cubic ZrRuMnAl (F-43m); MACE-MPA-0 (machine-learned potential) (remark: without LO-TO splitting); highest phonon wavenumber at q = 0 (without LO–TO splitting) 281 cm^-1
monoclinic C4H7N3S2 (P2_1/c); HSE06+D3 (remark: doubtful: the cells may differ in a second way, such as a distortion that only some of them made, so their differences needn't come from the stated change); electron effective mass 0.84 m₀
tetragonal BeOsSi (I4mm); DFT (PBEsol); lowest q = 0 optical phonon frequency ν_opt (minus sign if imaginary) 285.1 cm^-1; direction-averaged optical dielectric constant 15.82; mean long-wavelength refractive index 3.977
trigonal KMgBiF6 (P312), at 3 gigapascals; BLYP; hole eff. mass (directional harmonic avg.) 4.526 m₀
monoclinic Cd2Sn2PSb3 (C2); CAM-B3LYP; calculated electronic band gap 2.3 eV
monoclinic C12Cl8N4Se2 (C2/m); DFT-LDA (remark: doubtful: the gap is so narrow that the bands may be inverted); electron effective mass 7.02 m₀
monoclinic Y2C3N6 (C2/m), (001) in-plane biaxial strain of -1.2%; HSE06 hybrid DFT; calculated electronic band gap 3.5 eV
tetragonal Rb2CaMgSb2 (P-4m2); PBEsol+D3 (remark: doubtful: it includes the strain energy of another functional's geometry); formation energy per atom -0.8 eV atom⁻¹
orthorhombic MnCo4Ga3 (Pmmm), (100) in-plane biaxial strain of +1.6%; DFT (PBEsol); maximum distance from Mn to its first-shell neighbors 2.839 angstrom; strain perpendicular to the (100) plane -2.090 %
tetragonal ErSnO (P4/nmm); DFT (PBEsol); formation energy per atom -2.1 eV atom⁻¹
trigonal Li2ThBi2 (P-3m1), at 1 gigapascals; r2SCAN meta-GGA; calculated smallest valence-to-conduction band gap at the same k-point 1.235 eV
orthorhombic TiAlSe3 (Pnma); SevenNet-0 (machine-learned potential); mean atomic volume 20 Å3/atom